DFT results

Q: What does PBE0@PBE give for cotunnite-type CaH2 (Pnma)?
A: The calculated min. direct gap is 5.737 eV.